DFT results

Q: What does r²SCAN+rVV10 give for ScPd2Sb [Fm-3m]?
A: The formation energy is -0.86 eV/atom.

Task: estimate the HSEsol result for KNaAl2S4 [C2].
Answer: formation energy -1.36 eV/atom

Task: estimate the r²SCAN+U result for Mg2CoO3 [Immm].
Answer: formation energy -2.44 eV/atom

Q: What does r²SCAN+rVV10 give for SrLu2Se4 [Pnma]?
A: The formation energy is -2.21 eV/atom.

Task: estimate the r²SCAN+rVV10 result for K2V(BO3)2 [R-3m].
Answer: formation energy -2.55 eV/atom

Task: estimate the r²SCAN result for Mg8Rh2Pt3Sn3 [Pm-3m].
Answer: formation energy -0.47 eV/atom

Q: What does r²SCAN give for Ta5Ni2Ge3 [C2/m]?
A: The formation energy is -0.33 eV/atom.

Q: What does GGA-PBE give for K2Cu2Zr3Se8 [C2/m]?
A: The formation energy is -1.19 eV/atom.

Task: estimate the r²SCAN result for Mg2MnCu3 [R3m].
Answer: formation energy 0.00 eV/atom

Q: What does r²SCANh give for Pb2LuSbO6 [P21/c]?
A: The formation energy is -2.04 eV/atom.

Q: What does r²SCAN+U give for FeScO2(OH)2 [Cc]?
A: The formation energy is -2.17 eV/atom.

Task: estimate the vdW-DF-cx result for KCaBi [P4/nmm].
Answer: formation energy -0.73 eV/atom